Relaxed structures from a DFT study of interstitial Na at the Te core of the Frank partial of interstitial type in CdTe (F-43m)

They can include metastable forms and reference structures, such as a clean host or a free molecule. Learned potentials proposed many of the starting structures, and made any amorphous part.

The defect in the dipole's cell (Cd312NaTe312, charge +1), relaxed in r2SCAN:
625
Lattice="24.1519 -24.6526 0.0031 23.9229 24.6526 -0.1369 0 0 18.5481" pbc="T T T"
Te 33.358 -8.487 -0.059
Te 22.62 -0.453 -0.057
Cd 41.645 2.275 -0.066
Te 25.32 3.308 -0.061
Te 33.549 3.316 -0.066
Cd 28.045 4.227 -0.057
Cd 19.751 4.262 -0.051
Cd 35.857 5.056 -0.061
Te 19.873 7.14 -0.072
Te 28.045 7.085 -0.085
Cd 22.6 8.014 -0.079
Cd 30.722 8.1 -0.105
Te 11.853 8.547 -0.056
Te 22.677 10.864 -0.095
Te 30.76 10.976 -0.115
Te 14.634 11.647 -0.052
Cd 25.372 11.791 -0.104
Cd 17.413 12.192 -0.077
Te 28.079 18.464 -0.12
Te 25.291 -19.404 -0.008
Cd 20.074 -18.516 -0.003
Cd 27.925 -18.433 0.002
Te 27.927 -15.616 -0.019
Cd 30.617 -14.771 -0.014
Cd 22.633 -14.658 -0.017
Te 14.678 -12.513 0.002
Te 30.631 -11.955 -0.041
Te 22.635 -11.824 -0.028
Cd 25.304 -10.851 -0.033
Te 9.497 -9.496 0.005
Te 25.343 -8.012 -0.041
Cd 36.137 -7.947 -0.026
Cd 19.926 -7.163 -0.035
Cd 28.049 -7.115 -0.044
Cd 6.761 -5.1 0.041
Te 36.086 -5.072 0.02
Te 19.954 -4.3 -0.041
Te 28.109 -4.266 -0.041
Cd 30.851 -3.434 -0.035
Cd 22.635 -3.311 -0.043
Cd 4.031 -1.362 0.011
Te 30.866 -0.548 0
Cd 17.035 0.329 -0.024
Cd 33.592 0.35 -0.013
Cd 25.345 0.454 -0.039
Te 17.022 3.338 -0.01
Te 9.037 5.235 -0.04
Cd 14.687 8.783 -0.041
Cd 25.489 -22.225 0.058
Te 6.683 -2.277 0.057
Te 3.986 1.453 0.126
Cd 11.797 5.795 0.271
Cd 37.726 1.992 1.068
Te 10.737 -1.789 2.037
Cd 40.486 -1.374 2.035
Cd 10.801 -4.6 2.128
Te 43.106 -2.343 2.141
Te 40.238 -5.803 2.189
Cd 42.988 -5.147 2.184
Te 15.996 -4.657 2.243
Cd 7.987 -1.117 2.237
Cd 13.383 -0.913 2.159
Te 40.32 1.408 2.231
Cd 45.533 2.394 2.178
Te 12.839 4.095 2.198
Cd 32.145 4.276 2.248
Te 37.394 4.521 2.238
Cd 15.613 4.602 2.205
Cd 39.951 5.774 2.16
Te 23.968 7.079 2.241
Te 32.105 7.18 2.213
Cd 26.675 8.016 2.234
Cd 18.601 8.226 2.243
Cd 34.561 8.681 2.163
Te 26.727 10.866 2.216
Te 18.65 11.081 2.238
Te 34.688 11.531 2.186
Cd 21.381 11.869 2.226
Cd 29.394 11.885 2.203
Te 21.414 14.704 2.208
Te 29.447 14.742 2.194
Cd 24.105 15.601 2.202
Cd 16.089 16.037 2.218
Cd 32.026 15.954 2.185
Te 24.114 18.434 2.191
Cd 26.763 19.416 2.198
Cd 24.128 23.231 2.188
Te 21.395 -19.444 2.312
Cd 24.017 -18.426 2.315
Te 16.004 -16.061 2.312
Te 31.928 -15.769 2.287
Te 23.965 -15.599 2.302
Cd 18.598 -14.891 2.3
Cd 26.621 -14.637 2.297
Te 34.685 -12.308 2.261
Te 18.645 -12.055 2.29
Te 26.636 -11.808 2.286
Cd 13.286 -11.748 2.328
Cd 21.261 -10.926 2.287
Cd 29.338 -10.941 2.279
Te 37.432 -9.039 2.289
Te 13.421 -8.9 2.346
Te 21.308 -8.077 2.277
Te 29.368 -8.106 2.276
Cd 15.938 -7.521 2.273
Cd 32.117 -7.362 2.263
Cd 23.981 -7.084 2.276
Te 8.228 -5.862 2.326
Te 32.148 -4.496 2.285
Te 24.03 -4.234 2.266
Cd 18.566 -3.395 2.284
Cd 26.741 -3.322 2.277
Te 34.905 -0.881 2.348
Te 18.527 -0.509 2.269
Te 26.759 -0.467 2.275
Cd 29.487 0.43 2.314
Cd 21.23 0.472 2.262
Te 8.28 1.657 2.297
Cd 5.529 2.412 2.314
Te 21.186 3.333 2.253
Te 29.446 3.295 2.263
Cd 23.925 4.228 2.259
Te 5.067 5.208 2.3
Cd 7.719 6.069 2.307
Te 15.845 7.516 2.253
Cd 10.519 9.535 2.252
Cd 13.347 12.754 2.268
Te 24.251 -23.251 2.358
Cd 34.93 -3.819 2.356
Te 2.849 -2.399 2.355
Cd 37.072 0.028 4.018
Cd 11.84 5.696 4.253
Te 39.044 -2.05 4.364
Cd 38.913 -4.836 4.509
Cd 44.379 -1.417 4.467
Te 44.277 1.39 4.478
Te 17.006 3.372 4.497
Te 41.383 5.082 4.485
Te 35.959 7.914 4.481
Cd 30.726 8.102 4.533
Te 11.856 8.473 4.529
Cd 14.679 8.777 4.548
Cd 38.487 9.272 4.496
Te 22.684 10.868 4.546
Te 30.759 10.978 4.523
Cd 25.379 11.801 4.536
Cd 33.293 12.311 4.505
Te 25.429 14.646 4.521
Te 17.381 15.01 4.538
Cd 28.092 15.64 4.514
Cd 20.126 15.709 4.525
Te 20.128 18.525 4.502
Te 28.123 18.488 4.508
Cd 22.809 19.411 4.505
Te 22.855 22.238 4.491
Cd 25.61 -22.248 4.613
Te 25.316 -19.426 4.621
Cd 20.07 -18.516 4.627
Cd 27.944 -18.445 4.616
Te 19.998 -15.702 4.619
Te 27.93 -15.627 4.608
Cd 30.619 -14.781 4.593
Cd 22.627 -14.652 4.614
Te 14.695 -12.535 4.629
Te 30.629 -11.962 4.597
Te 22.63 -11.82 4.608
Cd 33.381 -11.303 4.59
Cd 17.247 -11.237 4.606
Cd 25.3 -10.848 4.601
Te 9.486 -9.491 4.647
Te 33.356 -8.465 4.594
Te 17.338 -8.384 4.582
Cd 11.99 -8.111 4.639
Te 25.341 -8.009 4.596
Cd 36.139 -7.943 4.614
Cd 19.934 -7.183 4.597
Cd 28.048 -7.112 4.595
Cd 6.801 -5.061 4.626
Te 19.98 -4.318 4.579
Te 28.107 -4.263 4.598
Cd 14.629 -3.928 4.605
Cd 30.851 -3.435 4.605
Cd 22.658 -3.314 4.585
Te 6.852 -2.203 4.632
Cd 4.116 -1.363 4.647
Te 14.609 -1.035 4.637
Te 22.653 -0.456 4.566
Te 30.865 -0.548 4.64
Cd 33.592 0.349 4.629
Cd 17.132 0.439 4.57
Cd 25.373 0.457 4.592
Te 4.134 1.454 4.606
Cd 41.624 2.282 4.57
Te 25.331 3.31 4.576
Te 33.547 3.315 4.573
Cd 28.054 4.231 4.581
Cd 19.762 4.267 4.553
Cd 35.853 5.055 4.578
Te 9.067 5.189 4.622
Te 19.875 7.143 4.563
Te 28.049 7.088 4.553
Cd 22.605 8.018 4.56
Te 14.624 11.637 4.585
Cd 17.405 12.184 4.551
Te 12.067 -5.241 4.659
Te 36.087 -5.067 4.66
Na 10.105 -2.605 4.783
Cd 9.445 2.417 4.812
Te 12.239 2.049 5.582
Cd 37.72 1.993 5.695
Cd 40.483 -1.374 6.679
Te 12.955 4.491 6.715
Te 40.232 -5.814 6.828
Cd 42.981 -5.152 6.823
Te 43.102 -2.347 6.784
Cd 45.552 2.39 6.767
Cd 15.896 4.569 6.821
Cd 39.95 5.776 6.799
Cd 34.562 8.677 6.805
Cd 10.52 9.45 6.849
Te 34.686 11.527 6.824
Cd 29.392 11.88 6.843
Te 21.406 14.694 6.845
Te 29.437 14.738 6.84
Cd 24.097 15.596 6.838
Cd 32.013 15.949 6.826
Te 24.114 18.429 6.82
Cd 26.766 19.41 6.818
Cd 24.135 23.234 6.791
Te 24.274 -23.247 6.895
Te 21.393 -19.448 6.937
Te 29.205 -19.431 6.945
Cd 24.011 -18.426 6.923
Te 31.912 -15.76 6.922
Te 23.963 -15.6 6.927
Cd 18.595 -14.886 6.935
Cd 26.618 -14.636 6.917
Te 34.686 -12.377 6.893
Te 18.638 -12.049 6.931
Cd 13.287 -11.763 6.936
Te 26.632 -11.808 6.918
Cd 21.258 -10.928 6.928
Cd 29.334 -10.942 6.911
Te 37.423 -9.059 6.927
Te 13.42 -8.915 6.932
Te 21.305 -8.078 6.92
Te 29.367 -8.106 6.914
Cd 15.967 -7.603 6.922
Cd 32.116 -7.358 6.92
Cd 23.979 -7.082 6.914
Te 16.073 -4.739 6.884
Te 32.15 -4.492 6.928
Te 24.027 -4.232 6.909
Cd 18.613 -3.398 6.894
Cd 26.739 -3.32 6.916
Te 2.858 -2.402 6.941
Te 18.59 -0.506 6.851
Te 26.755 -0.465 6.921
Cd 12.864 -0.42 6.873
Cd 21.287 0.479 6.883
Te 40.312 1.407 6.871
Te 21.189 3.339 6.871
Te 29.446 3.295 6.904
Cd 23.931 4.231 6.889
Cd 32.145 4.275 6.889
Te 37.394 4.519 6.875
Cd 7.708 6.094 6.906
Te 23.968 7.081 6.88
Te 32.105 7.179 6.852
Te 15.816 7.483 6.879
Cd 26.677 8.015 6.871
Cd 18.591 8.213 6.875
Te 26.724 10.865 6.857
Te 18.633 11.065 6.873
Cd 21.368 11.858 6.861
Cd 13.337 12.735 6.906
Cd 16.08 16.025 6.855
Te 16.002 -16.058 6.954
Te 8.184 -5.865 6.969
Cd 34.933 -3.814 6.996
Te 34.914 -0.875 6.989
Cd 29.484 0.43 6.954
Cd 5.297 2.411 6.991
Cd 7.966 -1.242 7.063
Te 7.994 1.544 7.075
Cd 10.786 -4.701 7.173
Te 10.642 -1.901 7.653
Cd 37.07 0.034 8.68
Te 14.746 -0.998 8.935
Te 39.038 -2.056 9.004
Cd 38.91 -4.843 9.149
Cd 44.402 -1.418 9.097
Te 44.315 1.391 9.089
Te 41.391 5.075 9.115
Cd 11.655 5.635 9.062
Te 35.964 7.912 9.121
Cd 38.483 9.29 9.134
Cd 33.288 12.309 9.144
Te 20.13 18.519 9.136
Te 28.063 18.456 9.15
Cd 22.812 19.414 9.137
Te 22.884 22.243 9.114
Cd 25.43 -22.228 9.242
Cd 27.902 -18.426 9.24
Te 27.913 -15.612 9.242
Cd 30.601 -14.769 9.23
Cd 22.63 -14.658 9.246
Te 30.627 -11.955 9.231
Te 22.631 -11.825 9.244
Cd 33.395 -11.353 9.227
Cd 25.299 -10.85 9.236
Te 33.357 -8.504 9.231
Te 25.339 -8.01 9.233
Cd 19.933 -7.174 9.238
Cd 28.044 -7.113 9.231
Te 19.971 -4.306 9.226
Te 28.107 -4.263 9.235
Cd 14.705 -3.895 9.193
Cd 30.849 -3.432 9.245
Cd 22.653 -3.31 9.227
Te 22.633 -0.451 9.225
Cd 17.255 0.432 9.175
Cd 25.359 0.457 9.238
Te 3.914 1.423 9.234
Cd 41.66 2.277 9.186
Te 25.32 3.309 9.216
Te 33.55 3.315 9.212
Te 17.06 3.363 9.165
Cd 28.046 4.228 9.219
Cd 19.822 4.277 9.197
Cd 35.86 5.05 9.219
Te 19.865 7.147 9.202
Te 28.046 7.085 9.191
Cd 22.601 8.016 9.198
Cd 30.723 8.098 9.171
Te 11.844 8.412 9.16
Cd 14.67 8.734 9.204
Te 22.669 10.864 9.185
Te 30.757 10.974 9.162
Te 14.607 11.595 9.222
Cd 25.366 11.788 9.176
Cd 17.386 12.163 9.191
Te 25.405 14.63 9.163
Te 17.369 14.991 9.174
Cd 28.065 15.616 9.161
Cd 20.114 15.701 9.162
Te 25.273 -19.406 9.255
Cd 20.074 -18.514 9.255
Te 19.998 -15.701 9.252
Te 14.675 -12.516 9.268
Cd 17.242 -11.251 9.258
Te 9.484 -9.499 9.283
Te 17.344 -8.397 9.252
Cd 12.059 -8.276 9.306
Cd 36.133 -7.955 9.251
Cd 6.749 -5.132 9.287
Te 36.084 -5.079 9.296
Te 6.667 -2.308 9.303
Cd 4.008 -1.393 9.309
Te 30.865 -0.546 9.279
Cd 33.592 0.349 9.266
Te 8.938 5.129 9.274
Te 12.276 -5.43 9.391
Cd 9.142 2.357 9.529
Cd 37.75 1.983 10.365
Te 11.8 1.934 10.937
Cd 40.492 -1.374 11.307
Cd 13.477 -0.527 11.326
Te 12.964 4.446 11.348
Te 43.113 -2.348 11.41
Cd 45.506 2.392 11.425
Cd 39.961 5.77 11.429
Cd 34.56 8.678 11.441
Te 31.91 -15.741 11.549
Te 34.688 -12.44 11.536
Cd 29.329 -10.939 11.548
Te 29.364 -8.105 11.549
Cd 32.116 -7.368 11.544
Te 40.233 -5.824 11.464
Cd 42.982 -5.154 11.457
Te 16.046 -4.682 11.545
Te 24.029 -4.232 11.546
Cd 18.6 -3.394 11.55
Te 18.527 -0.501 11.543
Cd 21.238 0.47 11.544
Te 40.357 1.41 11.498
Te 21.175 3.333 11.536
Te 29.443 3.296 11.54
Cd 23.921 4.225 11.536
Cd 32.143 4.275 11.525
Te 37.403 4.518 11.514
Cd 15.937 4.553 11.506
Te 23.962 7.076 11.517
Te 32.105 7.179 11.49
Te 15.795 7.454 11.533
Cd 26.672 8.012 11.509
Cd 18.575 8.198 11.525
Cd 10.548 9.373 11.54
Te 26.725 10.862 11.492
Te 18.615 11.049 11.514
Te 34.683 11.528 11.464
Cd 21.351 11.848 11.503
Cd 29.392 11.885 11.481
Cd 13.328 12.716 11.544
Te 21.39 14.685 11.484
Te 29.448 14.742 11.474
Cd 24.081 15.591 11.48
Cd 16.072 16.015 11.493
Cd 32.029 15.961 11.474
Te 24.094 18.424 11.463
Cd 26.746 19.403 11.474
Cd 24.101 23.233 11.456
Te 24.222 -23.249 11.573
Te 21.375 -19.445 11.58
Te 29.151 -19.407 11.573
Cd 23.993 -18.42 11.576
Te 16.008 -16.065 11.58
Te 23.954 -15.596 11.57
Cd 18.602 -14.894 11.577
Cd 26.609 -14.633 11.561
Te 18.646 -12.057 11.574
Cd 13.295 -11.787 11.614
Te 26.628 -11.805 11.556
Cd 21.262 -10.927 11.563
Te 37.416 -9.077 11.561
Te 13.448 -8.944 11.645
Te 21.306 -8.077 11.556
Cd 15.955 -7.549 11.563
Cd 23.98 -7.083 11.552
Te 8.193 -5.854 11.601
Cd 10.761 -4.598 11.62
Te 32.145 -4.501 11.562
Cd 34.928 -3.825 11.631
Cd 26.74 -3.321 11.553
Te 2.816 -2.412 11.636
Te 10.79 -1.742 11.578
Cd 7.962 -1.368 11.598
Te 34.902 -0.887 11.626
Te 26.753 -0.466 11.559
Cd 29.481 0.431 11.591
Cd 5.016 2.44 11.597
Cd 7.655 6.128 11.595
Te 7.637 1.412 11.656
Cd 37.068 0.025 13.297
Te 39.048 -2.052 13.634
Cd 44.373 -1.413 13.74
Cd 33.398 -11.347 13.844
Cd 38.913 -4.838 13.781
Te 44.307 1.396 13.762
Cd 41.652 2.283 13.844
Te 33.549 3.313 13.847
Te 41.384 5.081 13.762
Te 19.857 7.132 13.842
Te 28.048 7.086 13.826
Te 35.962 7.907 13.756
Cd 22.591 8.008 13.834
Cd 30.724 8.105 13.807
Te 11.814 8.218 13.826
Cd 38.496 9.249 13.773
Te 22.669 10.857 13.818
Te 30.763 10.981 13.797
Cd 25.365 11.788 13.809
Cd 17.359 12.142 13.833
Cd 33.292 12.331 13.782
Te 25.411 14.631 13.794
Te 17.355 14.974 13.812
Cd 28.072 15.621 13.793
Cd 20.098 15.693 13.801
Te 20.118 18.512 13.775
Te 28.083 18.462 13.788
Cd 22.798 19.41 13.782
Te 22.849 22.24 13.77
Cd 25.398 -22.238 13.919
Te 25.265 -19.412 13.898
Cd 20.069 -18.516 13.906
Cd 27.89 -18.425 13.903
Te 20 -15.703 13.898
Te 27.909 -15.61 13.881
Cd 30.596 -14.766 13.867
Cd 22.63 -14.653 13.894
Te 14.712 -12.559 13.911
Te 30.628 -11.951 13.863
Te 22.629 -11.82 13.885
Cd 17.251 -11.23 13.892
Cd 25.299 -10.85 13.878
Te 9.504 -9.473 13.926
Te 33.359 -8.5 13.857
Te 17.343 -8.377 13.884
Cd 12.024 -8.097 13.931
Te 25.338 -8.01 13.872
Cd 36.136 -7.954 13.885
Cd 19.935 -7.171 13.877
Cd 28.044 -7.114 13.87
Cd 6.774 -5.123 13.937
Te 36.087 -5.078 13.931
Te 19.98 -4.306 13.865
Te 28.104 -4.264 13.874
Cd 14.653 -3.807 13.852
Cd 30.846 -3.435 13.878
Cd 22.656 -3.31 13.865
Cd 4.106 -1.399 13.935
Te 14.515 -0.961 13.864
Te 22.63 -0.452 13.862
Te 30.86 -0.548 13.915
Cd 33.586 0.348 13.901
Cd 17.079 0.361 13.867
Cd 25.354 0.457 13.874
Te 3.88 1.417 13.945
Te 17.001 3.341 13.863
Te 25.32 3.309 13.856
Cd 28.046 4.229 13.857
Cd 19.766 4.255 13.858
Cd 35.86 5.048 13.853
Te 8.881 5.108 13.897
Cd 11.669 5.345 13.857
Cd 14.608 8.704 13.867
Te 14.58 11.564 13.86
Te 12.143 -5.251 13.973
Te 6.776 -2.3 13.963
Cd 8.807 2.293 14.017
Te 11.599 1.846 14.071
Cd 11.415 -1.026 14.184
Cd 37.739 1.987 14.972
Cd 40.486 -1.373 15.95
Te 40.232 -5.816 16.099
Cd 42.982 -5.151 16.097
Te 43.106 -2.345 16.062
Te 40.332 1.41 16.142
Cd 45.531 2.39 16.09
Cd 39.955 5.77 16.08
Te 32.104 7.179 16.124
Cd 26.673 8.013 16.143
Cd 34.559 8.678 16.074
Cd 10.538 9.393 16.103
Te 26.726 10.863 16.126
Te 18.631 11.067 16.149
Te 34.686 11.527 16.094
Cd 21.365 11.858 16.136
Cd 29.393 11.886 16.115
Te 21.401 14.694 16.116
Te 29.449 14.742 16.109
Cd 24.092 15.597 16.111
Cd 16.076 16.023 16.129
Cd 32.025 15.971 16.105
Te 24.107 18.43 16.097
Cd 26.759 19.411 16.108
Cd 24.114 23.24 16.078
Te 21.383 -19.447 16.223
Te 29.179 -19.399 16.218
Cd 24 -18.421 16.223
Te 16.007 -16.064 16.237
Te 31.904 -15.717 16.189
Te 23.963 -15.596 16.211
Cd 18.598 -14.887 16.215
Cd 26.621 -14.637 16.211
Te 34.69 -12.417 16.151
Te 18.642 -12.049 16.214
Cd 13.295 -11.782 16.209
Te 26.633 -11.808 16.195
Cd 21.26 -10.924 16.206
Cd 29.336 -10.945 16.187
Te 37.419 -9.064 16.198
Te 13.451 -8.942 16.205
Te 21.304 -8.074 16.198
Te 29.368 -8.109 16.185
Cd 15.952 -7.532 16.202
Cd 32.117 -7.362 16.173
Cd 23.978 -7.082 16.191
Te 16.044 -4.673 16.164
Te 32.149 -4.497 16.194
Te 24.023 -4.232 16.189
Cd 18.589 -3.376 16.174
Cd 26.734 -3.322 16.193
Te 2.83 -2.402 16.24
Te 18.517 -0.496 16.182
Te 26.749 -0.467 16.196
Cd 29.477 0.43 16.228
Cd 21.218 0.469 16.171
Te 21.167 3.333 16.176
Te 29.444 3.295 16.176
Cd 23.91 4.224 16.171
Cd 32.143 4.275 16.16
Te 37.398 4.512 16.151
Cd 15.895 4.558 16.233
Cd 7.685 6.149 16.221
Te 23.964 7.076 16.15
Te 15.816 7.488 16.178
Cd 18.588 8.216 16.164
Cd 13.331 12.73 16.182
Te 24.25 -23.242 16.279
Te 8.189 -5.849 16.267
Cd 10.717 -4.491 16.313
Cd 34.931 -3.82 16.265
Cd 8.079 -1.419 16.304
Te 34.909 -0.881 16.256
Cd 5.052 2.448 16.28
Te 7.651 1.387 16.352
Te 12.962 4.636 16.387
Te 10.803 -1.706 16.728
Te 12.011 2.068 16.944
Cd 37.066 0.031 17.939
Te 14.5 -0.858 18.219
Te 39.038 -2.05 18.273
Cd 9.372 2.476 18.262
Cd 38.912 -4.837 18.418
Cd 14.682 -3.684 18.445
Cd 44.4 -1.417 18.379
Te 44.301 1.391 18.407
Te 41.391 5.074 18.401
Te 35.963 7.916 18.391
Cd 38.483 9.293 18.412
Cd 33.291 12.313 18.415
Te 25.414 14.634 18.429
Te 17.385 15.017 18.448
Cd 28.073 15.625 18.423
Cd 20.131 15.715 18.436
Te 20.137 18.531 18.411
Cd 22.819 19.42 18.418
Te 22.88 22.247 18.409
Te 20.002 -15.703 18.532
Cd 33.393 -11.333 18.46
Cd 17.237 -11.23 18.528
Te 17.335 -8.377 18.519
Cd 12.053 -8.218 18.531
Te 12.301 -5.389 18.481
